At the one-shot HSE06 on r²SCAN+rVV10 orbitals and geometries level, an isolated slab with 6 metal-atom layers built from bulk ferroelectric Pca21 HfO2 in the (001) orientation (polar axis c, 1×2 cell, with 2 × (OH⁻ added on the positive face and H⁺ added on the negative face), doped with 1 N for O and 1 F for O per 52 Å² cell, dopants in the outermost cation layer at the polarization's positive face) (remark: not checked against measurements; includes a lasting rearrangement of the host; sensitive to the arrangement of H; the k-mesh can miss a band edge) shows an EA (positive polar face) of 1.83 eV.

At the one-shot HSE06 on r²SCAN+rVV10 orbitals and geometries level, an isolated slab with 3 metal-atom layers built from bulk ferroelectric Pca21 Hf0.5Zr0.5O2 in the (111) orientation (polar axis c, Hf and Zr in alternate planes, with 4 × (O replaced by 2 F) on each face per 45 Å² cell) (remark: not checked against measurements; it may have no barrier to the lower form; only metastable; the k-mesh can miss a band edge) shows an E_vac − E_CBM at the negative polar face of 4.73 eV.

According to one-shot HSE06 on r²SCAN+rVV10 orbitals and geometries, an isolated slab with 5 metal-atom layers built from bulk ferroelectric Pca21 ZrO2 in the (101) orientation (polar axis c, bare) (remark: not checked against measurements; it may have no barrier to the lower form; only metastable; the k-mesh can miss a band edge) has a bulk-referenced electron affinity (positive polarization face) of 0.93 eV and a bulk-referenced electron affinity (negative polarization face) of 2.32 eV.

According to one-shot HSE06 on r²SCAN+rVV10 orbitals and geometries, a free-standing (110)-cut membrane of rutile-structured TiO2 (P42/mnm) comprising 6 cationic layers (2×1 cell, bare, doped with 2 Sm for Ti and 1 O vacancy per 38 Å² cell, dopants in the middle layers) (remark: not checked against measurements; one-shot gaps come out too wide in this compound; the k-mesh can miss a band edge; 4f levels left out) has an EA (higher-vacuum-level surface) of 4.75 eV, a depth of the conduction band minimum below the lower of the two surface vacuum levels of 4.29 eV and a calculated energy gap (counting any surface states) of 3.82 eV.